DFT results

When cubic MnPt6In (Fm-3m, #225) is calculated with DFT-r2SCAN, the number of electrons in occupied 3d states per Mn atom is 5.4, the DOS-weighted average of E − EF over occupied Mn 3d states is -2.86 eV, the number of electrons in occupied 5d states per Pt atom is 9.0, the DOS-weighted average of E − EF over occupied Pt 5d states is -3.26 eV, the number of electrons in occupied 5s states per In atom is 1.1 and the DOS-weighted average of E − EF over occupied In 5s states is -6.74 eV.

When NiInTaSe3 (P21/m) is calculated with DFT-r2SCAN, the number of electrons in occupied 3d states per Ni atom is 8.8, the DOS-weighted average of E − EF over occupied Ni 3d states is -2.13 eV, the number of electrons in occupied 5s states per In atom is 1.8, the DOS-weighted average of E − EF over occupied In 5s states is -4.19 eV, the number of electrons in occupied 5p states per In atom is 1.0 and the number of electrons in occupied 5d states per Ta atom is 3.9.